DFT results

dissociation C₅H₉NO₄ ⇌ C₅H₈NO₄⁻ + H⁺ in water, ligand, in any protonation state: L-glutamate
functional: LC-ωPBE-D3(BJ)/SMD//B3LYP-D4 with no outer waters and a literature proton hydration energy
remark: the same calculation in ωB97M-V/SMD missed its lab check; the method's mean absolute error on like measurements is 3.8 log units
pKa value at 25 °C: 6.1

the aqueous equilibrium [Fe(NH3)(H2O)5]²⁺ ⇌ [Fe(NH3)(OH)(H2O)3]⁺ + H2O + H⁺
functional: ωB97M-V/C-PCM//B3LYP-D4 with no outer waters and a literature proton hydration energy
remark: the same calculation in ωB97M-V/SMD missed its lab check
pKa value at 25 °C: 7.4

aqueous dissociation ([Hf(OH)₂(H₂O)₆]^2+ = [Hf(OH)₃(H₂O)₄]^+ + H₂O + H^+)
functional: ωB97M-V/SMD//B3LYP-D4 with 12 explicit outer waters plus a DLPNO-CCSD(T) correction found without them
remark: the same calculation in ωB97M-V/SMD missed its lab check; the method's mean absolute error on like measurements is 1.9 log units
pKa value at 25 °C: 1.3

reaction [Co(C₂H₅O₇P₂)(H₂O)₄]⁻(aq) ⇌ [Co(C₂H₄O₇P₂)(H₂O)₄]²⁻(aq) + H⁺(aq), ligand, in any protonation state: 1-hydroxyethane-1,1-diphosphonate
functional: ωB97M-V/C-PCM//B3LYP-D4 with no outer waters and a literature proton hydration energy
remark: the same calculation in ωB97M-V/SMD missed its lab check
pKa value at 25 °C: 14.0

ionization of neutral FeCl₃(H₂O)₃ in water yielding the FeCl₃(OH)⁻ anion, H⁺ and 2 H₂O
functional: LC-ωPBE-D3(BJ)/SMD//B3LYP-D4 with no outer waters and a literature proton hydration energy
remark: the same calculation in ωB97M-V/SMD missed its lab check; the method's mean absolute error on like measurements is 4.1 log units
pKa value at 25 °C: -2.4

dissociation C₇H₆O₃ ⇌ C₇H₅O₃⁻ + H⁺ in water, ligand, in any protonation state: salicylate
functional: ωB97M-V/SMD//B3LYP-D4 with 12 explicit outer waters
remark: the method's mean absolute error on like measurements is 1.1 log units
pKa value at 25 °C: 2.7
ΔG°_rxn(25 °C): 15.6 kJ mol⁻¹

acid dissociation [Al(C₃H₂O₄)(H₂O)₄]⁺ ⇌ [Al(C₃H₂O₄)(OH)(H₂O)₃] + H⁺ in water, ligand, in any protonation state: malonate
functional: ωB97M-V/SMD//B3LYP-D4 with 12 explicit outer waters
remark: this method missed its lab check; the method's mean absolute error on like measurements is 1.6 log units
pKa value at 25 °C: 6.9
ΔG°_rxn(25 °C): 39.4 kJ mol⁻¹

acid dissociation [Cu(HO₂)(H₂O)₄]⁺ ⇌ [Cu(HO₂)(OH)(H₂O)₃] + H⁺ in water, ligand, in any protonation state: peroxide
functional: r2SCAN-D4/SMD//B3LYP-D4 with no outer waters and a literature proton hydration energy
remark: the same calculation in ωB97M-V/SMD missed its lab check; the method's mean absolute error on like measurements is 4.0 log units
pKa value at 25 °C: 8.5

solution-phase equilibrium [Sb(OH)₂(H₂O)₂]⁺ ⇄ [Sb(OH)₃] + H⁺ + H₂O (solvent: water)
functional: r2SCAN-D4/SMD//B3LYP-D4 with 12 explicit outer waters
remark: the same calculation in ωB97M-V/SMD missed its lab check; the method's mean absolute error on like measurements is 2.6 log units
pKa value at 25 °C: 0.5

ionization of neutral ZnF₂(H₂O)₄ in water yielding the ZnF₂(OH)(H₂O)⁻ anion, H⁺ and 2 H₂O
functional: ωB97M-V/C-PCM//B3LYP-D4 with no outer waters and a literature proton hydration energy
remark: the same calculation in ωB97M-V/SMD missed its lab check
pKa value at 25 °C: 7.9

acid dissociation [Mn(NH₃)(H₂O)₅]²⁺ ⇌ [Mn(NH₃)(OH)(H₂O)₄]⁺ + H⁺ in water
functional: r2SCAN-D4/SMD//B3LYP-D4 with 12 explicit outer waters
remark: the same calculation in ωB97M-V/SMD missed its lab check; the method's mean absolute error on like measurements is 2.6 log units
pKa value at 25 °C: 6.7

the aqueous equilibrium [Zn(C2O4)(H2O)4] ⇌ [Zn(C2O4)(OH)(H2O)2]⁻ + H2O + H⁺, ligand, in any protonation state: oxalate
functional: r2SCAN-D4/SMD//B3LYP-D4 with 12 explicit outer waters
remark: the same calculation in ωB97M-V/SMD missed its lab check; the method's mean absolute error on like measurements is 2.6 log units
pKa value at 25 °C: 7.1

the aqueous equilibrium [Ti(C2H3O2)(OH)3(H2O)] + H2O ⇌ [TiO(C2H3O2)(OH)2(H2O)2]⁻ + H⁺, ligand, in any protonation state: acetate
functional: LC-ωPBE-D3(BJ)/SMD//B3LYP-D4 with no outer waters and a literature proton hydration energy
remark: the same calculation in ωB97M-V/SMD missed its lab check; the method's mean absolute error on like measurements is 4.1 log units
pKa value at 25 °C: 10.8

reaction [NbF₅(OH)]⁻(aq) ⇌ [NbOF₅]²⁻(aq) + H⁺(aq)
functional: PBE0-D3(BJ)/SMD//B3LYP-D4 with 12 explicit outer waters
remark: the same calculation in ωB97M-V/SMD missed its lab check; the method's mean absolute error on like measurements is 2.2 log units
pKa value at 25 °C: 0.5

aqueous equilibrium HBr ⇌ Br⁻ + H⁺
functional: ωB97M-V/SMD//B3LYP-D4 with 12 explicit outer waters plus a DLPNO-CCSD(T) correction found without them
remark: the method's mean absolute error on like measurements is 1.0 log units; a species often fell apart among outer waters
pKa value at 25 °C: -11.2

the aqueous equilibrium [Hf(OH)4(H2O)2] ⇌ [Hf(OH)5(H2O)]⁻ + H⁺
functional: ωB97M-V/SMD//B3LYP-D4 with 12 explicit outer waters
remark: this method missed its lab check; the method's mean absolute error on like measurements is 1.6 log units
pKa value at 25 °C: 7.3
ΔG°_rxn(25 °C): 41.7 kJ mol⁻¹

reaction [PdCl₃(H₂O)]⁻(aq) ⇌ [PdCl₃(OH)]²⁻(aq) + H⁺(aq)
functional: ωB97M-V/SMD//B3LYP-D4 with 12 explicit outer waters
remark: this method missed its lab check; the method's mean absolute error on like measurements is 1.6 log units
pKa value at 25 °C: 9.1
ΔG°_rxn(25 °C): 51.8 kJ mol⁻¹

acid ionization [MoOF₄(H₂O)](aq) ⇌ H⁺(aq) + [MoOF₄(OH)]⁻(aq)
functional: DLPNO-CCSD(T)/CBS//B3LYP-D4 plus ωB97M-V/SMD solvation with no outer waters and a literature proton hydration energy
remark: the same calculation in ωB97M-V/SMD missed its lab check; the method's mean absolute error on like measurements is 4.4 log units
pKa value at 25 °C: -2.2

the aqueous equilibrium [ReO3F(H2O)2] ⇌ [ReO3F(OH)]⁻ + H2O + H⁺
functional: LC-ωPBE-D3(BJ)/SMD//B3LYP-D4 with no outer waters and a literature proton hydration energy
remark: the same calculation in ωB97M-V/SMD missed its lab check; the method's mean absolute error on like measurements is 4.1 log units
pKa value at 25 °C: -0.4

acid dissociation [V(H₂O)₆]²⁺ ⇌ [V(OH)(H₂O)₅]⁺ + H⁺ in water
functional: r2SCAN-D4/SMD//B3LYP-D4 with 12 explicit outer waters
remark: the same calculation in ωB97M-V/SMD missed its lab check; the method's mean absolute error on like measurements is 2.6 log units
pKa value at 25 °C: 5.4

aqueous equilibrium C4H15N3²⁺ ⇌ C4H14N3⁺ + H⁺, ligand, in any protonation state: diethylenetriamine
functional: r2SCAN-D4/SMD//B3LYP-D4 with 12 explicit outer waters
remark: the method's mean absolute error on like measurements is 2.0 log units
pKa value at 25 °C: 6.7

acid dissociation [Ni(NH₃)₃(H₂O)₃]²⁺ ⇌ [Ni(NH₃)₃(OH)(H₂O)₂]⁺ + H⁺ in water
functional: ωB97M-V/C-PCM//B3LYP-D4 with no outer waters and a literature proton hydration energy
remark: the same calculation in ωB97M-V/SMD missed its lab check
pKa value at 25 °C: 10.8

the aqueous equilibrium [Fe(NH3)2(H2O)4]²⁺ ⇌ [Fe(NH3)2(OH)(H2O)2]⁺ + H2O + H⁺
functional: PBE0-D3(BJ)/SMD//B3LYP-D4 with no outer waters and a literature proton hydration energy
remark: the same calculation in ωB97M-V/SMD missed its lab check; the method's mean absolute error on like measurements is 4.1 log units
pKa value at 25 °C: 9.2

the aqueous equilibrium [Co(C6H5O7)(H2O)3]⁻ ⇌ [Co(C6H5O7)(OH)(H2O)2]²⁻ + H⁺, ligand, in any protonation state: citrate
functional: r2SCAN-D4/SMD//B3LYP-D4 with 12 explicit outer waters
remark: the same calculation in ωB97M-V/SMD missed its lab check; the method's mean absolute error on like measurements is 2.6 log units
pKa value at 25 °C: 11.0

acid dissociation [Al(SO₄)(H₂O)₅]⁺ ⇌ [Al(SO₄)(OH)(H₂O)₄] + H⁺ in water, ligand, in any protonation state: sulfate
functional: LC-ωPBE-D3(BJ)/SMD//B3LYP-D4 with no outer waters and a literature proton hydration energy
remark: the same calculation in ωB97M-V/SMD missed its lab check; the method's mean absolute error on like measurements is 4.1 log units
pKa value at 25 °C: 2.7

aqueous dissociation ([Pb(C₃H₄N₂)(H₂O)₄]^2+ = [Pb(C₃H₄N₂)(OH)(H₂O)₂]^+ + H₂O + H^+), ligand, in any protonation state: pyrazole
functional: ωB97M-V/C-PCM//B3LYP-D4 with no outer waters and a literature proton hydration energy
remark: the same calculation in ωB97M-V/SMD missed its lab check
pKa value at 25 °C: -0.6

dissociation C₆H₉NO₆ ⇌ C₆H₈NO₆⁻ + H⁺ in water, ligand, in any protonation state: nitrilotriacetate
functional: PBE0-D3(BJ)/SMD//B3LYP-D4 with no outer waters and a literature proton hydration energy
remark: the same calculation in ωB97M-V/SMD missed its lab check; the method's mean absolute error on like measurements is 3.8 log units
pKa value at 25 °C: 3.5

acid dissociation [Ga(NO₃)(H₂O)₅]²⁺ ⇌ [Ga(NO₃)(OH)(H₂O)₄]⁺ + H⁺ in water, ligand, in any protonation state: nitrate
functional: r2SCAN-D4/SMD//B3LYP-D4 with no outer waters and a literature proton hydration energy
remark: the same calculation in ωB97M-V/SMD missed its lab check; the method's mean absolute error on like measurements is 4.0 log units
pKa value at 25 °C: -2.1

acid ionization [Ge(C₆H₄O₂)(OH)₂(H₂O)](aq) ⇌ H⁺(aq) + [Ge(C₆H₄O₂)(OH)₃]⁻(aq), ligand, in any protonation state: catecholate
functional: r2SCAN-D4/SMD//B3LYP-D4 with no outer waters and a literature proton hydration energy
remark: the same calculation in ωB97M-V/SMD missed its lab check; the method's mean absolute error on like measurements is 4.0 log units
pKa value at 25 °C: 0.7

acid ionization [Zr(C₂H₃O₂)(OH)₃(H₂O)₂](aq) ⇌ H⁺(aq) + [Zr(C₂H₃O₂)(OH)₄(H₂O)]⁻(aq), ligand, in any protonation state: acetate
functional: r2SCAN-D4/SMD//B3LYP-D4 with no outer waters and a literature proton hydration energy
remark: the same calculation in ωB97M-V/SMD missed its lab check; the method's mean absolute error on like measurements is 4.0 log units
pKa value at 25 °C: 7.7

acid dissociation [MnCl(H₂O)₅]²⁺ ⇌ [MnCl(OH)(H₂O)₄]⁺ + H⁺ in water
functional: r2SCAN-D4/SMD//B3LYP-D4 with no outer waters and a literature proton hydration energy
remark: the same calculation in ωB97M-V/SMD missed its lab check; the method's mean absolute error on like measurements is 4.0 log units
pKa value at 25 °C: -6.9

acid dissociation [Pd(C₂H₃N₃)(H₂O)₃]²⁺ ⇌ [Pd(C₂H₃N₃)(OH)(H₂O)₂]⁺ + H⁺ in water, ligand, in any protonation state: 1,2,4-triazole
functional: PBE0-D3(BJ)/SMD//B3LYP-D4 with 12 explicit outer waters
remark: the same calculation in ωB97M-V/SMD missed its lab check; the method's mean absolute error on like measurements is 2.2 log units
pKa value at 25 °C: 3.6